First-principles data

GGA-PBEsol gives the (100) surface of Sr3AsSb [Pmmn] (9.5 Å film) a surface energy of 0.8 J m⁻².
rVV10 gives neutral antisite Mo on the Ti sublattice (Mo_Ti) (site 1 of 2) in MoS8Ti2W [Pmm2, No. 25] (relative to the pure elements, supercell of 24 atoms) an E_f of 0.8 eV.
PET-OMat-S (machine-learned potential) predicts that a N-on-Ga substitution (N_Ga) (3-fold site) in FeGa3 [P42/mnm, No. 136] (1 of 24 replaced) has a substitutional energy of 2.7 eV.
r²SCAN gives an Al-on-Ge substitution (Al_Ge) (site 1 of 2) in Ge2O8TiZr [P2, No. 3] (1 of 4 replaced) a substitutional energy of -1.6 eV.